Simulation summary

alpha-GaN, Rh_Ga, charge +1, spin 1/2, about C1 symmetry, nucleus: Rh with 4 N at 1.95 to 2.00 Å, part of the defect and with the most spin by DD-PBE0 on HSE06 geometries (remark: transition-metal guests' couplings missed their lab check; the orbital term is left out, and may be large) => ¹⁰³Rh isotropic hyperfine coupling constant A_iso 37.2 MHz, anisotropic ¹⁰³Rh hyperfine constant b (A∥ = a + 2b) 20.9 MHz